First-principles data

LAK on r2SCAN geometries gives an O atom (neighbours Ga at 1.87 Å (which has 4 O), Zn at 2.01 Å (5 O), In at 2.14 Å (4 O); 5.27 Å from the defect) at an O vacancy holding one H (charge 0; as H on metal; the missing O was bonded to 2 Ga and 1 Zn; nearest metals Ga at 1.9 Å, Zn at 1.9 Å, Ga at 2.5 Å, Ga at 3.2 Å and In at 3.4 Å) in amorphous mixed oxide of indium, gallium and zinc in the atomic proportions 1:3:2 (remark: not checked against measurements; a learned potential made the glass; this form is never the stable one in HSE06) an isotropic hyperfine interaction constant of the ¹⁷O nucleus of -108 MHz, a principal value of A(¹⁷O) with the smallest magnitude of -92.0 MHz, an intermediate-magnitude principal value of the ¹⁷O hyperfine tensor of -92.0 MHz and a largest-magnitude ¹⁷O A-tensor principal component of -141 MHz.
ωB97M-V//ωB97X-D3(BJ) predicts that the reaction AlClBr(g) → AlBr(g) + Cl(g) (remark: not checked against measurements) has a bond dissociation energy at 0 K of 2.87 eV.
HSE06 + Boltzmann transport with a constant relaxation time predicts that tetragonal Hf₄NiP (No. 124) (r²SCAN geometry) (remark: the same calculation in r2SCAN missed its lab check on Hall coefficients for a constant mean free path; a component's sign depends on the scattering that is assumed) has an ordinary Hall effect (OHE) coefficient in a weak a-axis magnetic field at 295 K (negative for electrons) of 1.14 ×10⁻¹⁰ m³/C, a R_H (ordinary, B → 0, B ∥ c, T = 295 K, negative if electron-like) of -7.12 ×10⁻¹⁰ m³/C and a directional mean of the ordinary Hall coefficient for ω_cτ ≪ 1 at 295 K (R_H < 0 for electrons) of -1.62 ×10⁻¹⁰ m³/C.
r2SCAN+rVV10 gives the reaction Mo(C6H6)* + H2 → MoH(C6H6)* + H* (with that H on an atom that held the fragment, with further changes of bonds) on amorphous Si3N4 with 4.3 NH2 and 4.3 NH per nm², carrying the product of Mo(C6H6)2 → Mo(C6H6)* + C6H6 (in-plane cell area 1.16 nm²) (remark: one patch of a glass that a learned potential made; the precursor's own reaction is doubtful; the slab has a lower form) a net Bader charge of the reacting N atom at the TS of -2.19 e and a net Bader charge of the reacting Mo atom at the TS of 1.08 e.
r²SCAN gives interstitial O next to interstitial O in α-Al2O3 (R-3c) (charge 0, C2 symmetry, atom: one of the defect's two O, with 1 O and 2 Al as neighbours) (remark: the structure may be metastable in r2SCAN) a highest single-atom vibrational wavenumber with all other atoms frozen of 981 cm-1, a middle principal Einstein frequency of the atom with the rest of the lattice held fixed of 690 cm-1 and an Einstein wavenumber along the softest principal axis (all other atoms fixed) of 336 cm-1.
r2SCAN+rVV10 predicts that the reaction SiH3(NiPr2) → SiH3* + NiPr2* (dissociative adsorption) on uncovered Rh(111) surface (in-plane supercell area 0.99 nm²) (remark: not checked against measurements; crowded by its periodic images; other bonds change too; r2SCAN+rVV10's magnetism here may be an artefact) has an energy of the product relative to the separated reactants of -3.83 eV.
scalar-relativistic LDA gives the isolated neutral Cu–Br diatomic system (pair energy minus the sum of the isolated-atom energies, lowest state found) (remark: not checked against measurements) an interaction energy at a separation of 0.6 Å of 892.4 eV, an interaction energy at a separation of 0.7 Å of 520.6 eV, an interaction energy at a separation of 0.8 Å of 291.6 eV, an interaction energy at a separation of 0.9 Å of 166.4 eV, an interaction energy at a separation of 1 Å of 97.97 eV and an interaction energy at a separation of 1.1 Å of 58.75 eV.
r2SCAN+rVV10//rev-vdW-DF2 gives Al(C₂H₅)Br(ads) → AlBr(ads) + C₂H₅(ads) on mixed-terminated (Al/Sc) Al₃Sc(111) (remark: this method puts whole depositions too far uphill) a reaction energy for separately adsorbed reactants and products of 0.18 eV.
r2SCAN-D4/SMD//B3LYP-D4 predicts that the aqueous cleavage of the Si-O bond of Si(OSiH3)2(OH)-OSiH3 (a cluster model of SiO2) by H2PO4⁻ (3 further explicit waters, etchant at 1 mol/L, associative path) (remark: this method missed its lab check) has a maximum Gibbs energy rise from the reactants or any minimum to a later transition state at 25 °C of 49.2 kJ mol⁻¹ and a log10 of the pseudo-first-order Eyring rate constant per bond in s⁻¹ at 25 °C and 1 mol/L etchant of 4.2.
r2SCAN+rVV10//rev-vdW-DF2 gives MoI₄* + Si* → MoI₃* + SiI* on Si-terminated Mo₅Si₃(110) (remark: this method puts whole depositions too far uphill) a reaction energy for separately adsorbed reactants and products of -2.11 eV.
PBE0-D3(BJ)//ωB97X-D3(BJ) predicts that the reactant complex of the gas-phase reaction Si(CH3)3(NHSi(CH3)3) + SiF(OH)(OSiH3)2 → Si(CH3)3(OSiF(OSiH3)2) + Si(CH3)3(NH2) (singlet; second reactant: a molecular model of a silanol beside a fluoride; surface modeled: silica) (remark: not checked against measurements) has a relative enthalpy ΔH at 298 K (isolated reactants taken as zero) of -47.3 kJ mol⁻¹.
scalar-relativistic r2SCAN gives the isolated neutral Xe–La diatomic system (pair energy minus the sum of the isolated-atom energies, lowest state found) (remark: not checked against measurements) an interaction energy at a separation of 0.35 Å of 10744.0 eV, an interaction energy at a separation of 0.4 Å of 7417.2 eV, an interaction energy at a separation of 0.45 Å of 5297.5 eV, an interaction energy at a separation of 0.5 Å of 3818.2 eV, an interaction energy at a separation of 0.6 Å of 2089.1 eV and an interaction energy at a separation of 0.7 Å of 1272.3 eV.
BEEF-vdW on rescaled rev-vdW-DF2 geometries predicts that Pd substituting for one Ru atom at a depth of 1.3 Å in Al-terminated RuAl(100) (remark: the same calculation in rev-vdW-DF2 missed its lab check on pure metals) has a ΔE_sub (Pd from Pd(s), Ru to Ru(s)) of -0.38 eV and a segregation energy ΔE_seg referenced to a like site 4.3 Å beneath the surface (negative values favour this site) of 0.45 eV.
r2SCAN-D4//PBE0-D3(BJ) gives the gas-phase reaction IrCp(CO)(PMe3) → IrCp(CO) + PMe3 (remark: not checked against measurements; a ground state's spin is unsure) a reaction enthalpy for bond cleavage at 298 K of 296.0 kJ mol⁻¹.
rev-vdW-DF2 predicts that Hf in place of one Si atom 1.9 Å below the Si-terminated NbSi2(10-12) surface has a Hf z-coordinate relative to the top atoms of the clean slab (positive towards vacuum) of -1.90 Å, a deviation of the hafnium atom from the regular lattice position of 0.11 Å, a shortest d(Hf–Nb) of 2.70 Å, a shortest d(Hf–Si) of 2.71 Å, a net Bader charge of Hf of 1.00 e and a largest atomic displacement in the host lattice of 0.58 Å.
r2SCAN+rVV10 gives sphalerite-type AlN with Mg and Si occupying 12.5% and 12.5% of the cation sublattice, respectively (unstressed, disorder represented by a single Al₃₆Mg₆Si₆N₄₈ quasirandom cell) an effective coordination number around Al of 3.9, an average length of bonds to Al of 1.888 Å, an effective coordination number around Si of 3.9, an average length of bonds to Si of 1.770 Å, an effective coordination number around Mg of 4.0 and an average length of bonds to Mg of 2.030 Å.
r²SCAN predicts that aluminum at the indium position in rhombohedral ZnInGaO₄ (No. 160) (ordered model, charge q = 0) has an off-centre shift of aluminum relative to the lattice site of 0.01 Å.
r2SCAN+rVV10 gives the reaction O-H* + MoOF4 → O-MoOF3* + HF on amorphous HfO2 with 6.7 OH per nm² (1.19 nm² cell) (remark: one patch of a glass that a learned potential made) a bond distance of the new Mo-O bond in the final state of 1.76 Å.
LAK + Landauer transport predicts that the C40 TaSi2(0001) / 7 atomic planes of Ta-terminated rock-salt TaN(111) / C40 TaSi2(0001) junction (listed from the bottom up, matched at 3:7:3 surface cells, strained by up to 0.4%, each crystal's close-packed rows turned from the last one's by 17° then 17°) (remark: the same calculation in r2SCAN missed its lab check on sharp joins of pure metals; an idealized interface) has a resistance-area product of 4.77 fΩ m², a mean reflection coefficient for electrons of 61.8 % and a G/A (Landauer) of 0.1294 ×10¹⁵ S/m².
HSE06 on r2SCAN+rVV10 geometries predicts that antipolar orthorhombic (Pbca) HfO₂ co-doped with 12.5 cat.% Sc and 12.5 cat.% Ta (unstressed, disorder represented by a single Hf₂₄Sc₄Ta₄O₆₄ quasirandom cell) (remark: not checked against measurements) has a computed E_gap (counting any defect levels) of 5.20 eV.
GGA-PBEsol gives the polar o-phase of ZrO₂ (Pca2₁) (film orientation (101), biaxial strain +2%, domain state: single, tensor axes: 1 = long axis, 3 = P direction from the fluorite reference) (remark: not checked against measurements) an elastic stiffness C44 of 74 GPa, an elastic stiffness C55 of 65 GPa and an elastic stiffness C66 of 102 GPa.
RPBE on r2SCAN+rVV10 geometries predicts that tetragonal (P4mm) PbZr₀.₅Ti₀.₅O₃(001) sandwiched between short-circuited Al(001) electrodes (17 cation planes thick, ending in PbO, ordered alloy, fcc Al strained to fit the film, abrupt single-domain model) (remark: the same calculation in r2SCAN+rVV10 missed its lab check; an electrode reconstructed; includes any change in the interface's bonding) has a ferroelectric modulation of the electron barrier height (polarisation away from minus towards the electrode) of 0.71 eV.
ωB97X-D3(BJ) predicts that gaseous SeF2⁺ (doublet, cation of: selenium difluoride) has a harmonic wave number ν̃ of vibration 1 of 3 in order of increasing energy of 306 cm-1, a harmonic wave number ν̃ of vibration 2 of 3 in order of increasing energy of 831 cm-1 and a harmonic wave number ν̃ of vibration 3 of 3 in order of increasing energy of 848 cm-1.
r²SCAN gives a freestanding 1.75-nm-thick (0001)-oriented thin film of hexagonal MoP (No. 187) (11-layer slab, Mo-terminated on both sides) a DOS at E_F of 0.468 states/(eV atom).
PBEsol + Landauer transport gives the CsCl-type RuAl(110) / C54 TiSi2(001) junction (layers listed bottom to top, 8:5 surface-cell match, strain up to 1.1%, close-packed rows of each crystal rotated 24° from those of the previous one, a < b < c setting) (remark: the same calculation in r2SCAN missed its lab check on sharp joins of pure metals; an idealized interface) a resistance-area product of 1.97 fΩ m², an average interface reflection coefficient for electrons coming from the RuAl below of 77.6 %, a mean electron reflection probability for incidence from the upper TiSi₂ of 42.2 % and a G/A (Landauer) of 0.3047 ×10¹⁵ S/m².
rev-vdW-DF2//r2SCAN+rVV10 predicts that the etch step (*O)2(*S)SiF + H(g) → (*O)(*S)SiF• + *OH (H• breaking the Si-O back bond, from the O side; S in place of one of the site's O neighbours) on hydroxylated low-cristobalite SiO₂(101) with 4.9 non-geminal silanols per nm² (1.63 nm² slab cell) (remark: r2SCAN+rVV10 missed its lab check on barriers; a lower path may exist; semilocal DFT tends to lower or remove radicals' barriers) has an intrinsic activation energy (relative to the adsorbed reactant) of 1.20 eV, an E_TS relative to the separated reactants of 1.12 eV, an E_a,rev of 0.60 eV and a highest overall barrier between any state and a later state on the energy profile of 1.20 eV.
transition-state theory on HSE06-D3(BJ)//r2SCAN+rVV10 predicts that the reaction C6H6N* + H2O → aniline + OH* at a full inhibitor layer of aniline (bound by aniline + OH* → C6H6N* + H2O; 4.2 per nm²) on Cu2O(100) with 5.6 bridging OH per nm² (a model of copper's native oxide) (1.43 nm² cell, gas at 10 Pa) (remark: r2SCAN+rVV10 missed its lab check on layers' densities and losses; a higher saddle may lie on the way; an unconfirmed saddle; the top comes before the co-reactant splits; with estimated vibrations) has an Arrhenius activation energy of the reaction from the adsorbed state at 250 °C of 1.45 eV, a log10(k/s⁻¹) from the adsorbed state at 250 °C of 0.6 and a log10 of the reaction probability at 250 °C of -13.8.
r2SCAN+rVV10 with HSE06 band edges + a hydrogenic model with r2SCAN's band mass gives antimony at the tin position in tetragonal SnO (remark: an unsure finite-size correction; this method missed its lab check) a (+1/0) thermodynamic transition level above the valence band edge of 0.26 eV and a (+1/0) thermodynamic transition level below the conduction band edge of 0.01 eV.
r2SCAN+rVV10 gives HfO₂:Gd,Ta (12.5 and 12.5 cat%, respectively) in the monoclinic P21/c phase (unstressed, disorder represented by a single Hf₂₄Gd₄Ta₄O₆₄ quasirandom cell) (remark: not checked against measurements) a Hill average of the bulk modulus, K_H of 164 GPa and a G_H of 95 GPa.
HSE06 + Boltzmann transport with a constant mean free path gives ScRh3C (Pm-3m) (r2SCAN structure) (remark: not checked against measurements; its Fermi surface is small, so slight doping could change this greatly) a Δρ_⊥/ρ_0 (orbital, averaged over three axes, Bλ = 100 T·nm) of 2.9 %, a Δρ_⊥/ρ_0 (orbital, averaged over three axes, Bλ = 1000 T·nm) of 140 %, a longitudinal orbital MR ratio [ρ(B) − ρ(0)]/ρ(0) at Bℓ = 100 T nm, three-axis mean of 0.23 % and a longitudinal orbital MR ratio [ρ(B) − ρ(0)]/ρ(0) at Bℓ = 1000 T nm, three-axis mean of 1.3 %.
HISS predicts that amorphous gallium zinc oxide (1:1 Ga:Zn) with one O replaced by F (relative to half a molecule each of F₂ and O₂, electron chemical potential at the CBM, O site with original nearest neighbours Ga at 1.92, 1.96 Å and Zn at 2.00, 2.21 Å) (remark: a learned potential made the glass; not checked against measurements; one site in one model) has a formation energy at charge +1 of 0.24 eV.
r2SCAN+rVV10 predicts that SiH3(NSi2H6) adsorbed on bare W(110) slab (in-plane cell area 1.13 nm²) has an adsorption energy of the intact molecule, negative when bound of -6.92 eV.